crystal & case & method & remark & transition level above valence band of monoclinic HfO2 (+2/0) [eV] \\
\hline
O vacancy with 2 N in place of 2 O beside it near the interface of monoclinic HfO2(001) on amorphous SiO2 & z = 0.2 Å into m-HfO2, with z = 0 at interface 1 & HISS & one site in one model; involves a charge at which two N have bonded as N2 or its anion; the defect moves or rebonds away from this site; includes a wider rearrangement of the stack; the same calculation in HSE06 missed its lab check & 3.30 \\